First-principles data

Compound  Symmetry  Case  Functional  Remark  Result
Bi5Au3Sb  P31m, No. 157  -  DFT-HSE06  -  density of states within about 0.4 eV of the Fermi level 0.440 states/eV per atom
MoTiNb2C4  I-4m2, No. 119  (100) face, 8.8 Å film  DFT-r2SCAN  -  work function 3.71 eV
MoZrCN  P3, No. 143  -  DFT-PBEsol  -  density of states within about 0.4 eV of the Fermi level 0.470 states/eV per atom
SnGaAuZr  Pmmm, No. 47  neutral Ga antisite on the Au site (Ga_{Au}), 32-atom cell, from the pure elements  optPBE-vdW  doubtful: it includes the strain energy of another functional's geometry  formation energy 0.37 eV
TiTaNbC3  P3m1  neutral Ta vacancy (site 1 of 2), 48-atom cell, from the pure elements  MS-B86bl  doubtful: it includes the strain energy of another functional's geometry  formation energy 5.56 eV
AlCuSeTe  Cc, No. 9  (010) face, 16.3 Å film  DFT-r2SCAN  -  surface energy 0.40 J/m2
SnThK2Se4  P2/m, No. 10  -  DFT-r2SCAN  -  lattice constant a 7.616 Å; lattice constant b 4.365 Å; lattice constant c 7.932 Å
Ti2Zr3Mg  P4/mmm, No. 123  -  DFT-r2SCAN  -  lattice constant a 3.052 Å; lattice constant c 13.70 Å
Ga3Zn6Sr2  -  (10-10)-oriented slab, about 13 Å thick (on the ordered crystal's own axes), with Al for the outermost Ga  DFT-HSE06  -  theoretical band gap 0.00 eV
Cd3S2Se  Fdd2, No. 43  -  HSE12  -  theoretical smallest direct gap 2.161 eV
CaSr2NAs  Imma, No. 74  S on the As site (S_{As}), 1 in 6  DFT (LDA)  doubtful: it includes the strain energy of another functional's geometry  substitution energy -0.57 eV
SnPbSeTe  P2/m, No. 10  neutral Sn vacancy (V_{Sn}), 32-atom cell  DFT-HSE06  -  theoretical widest gap near the Fermi level 0.331 eV; theoretical gap between filled and empty levels 0.000 eV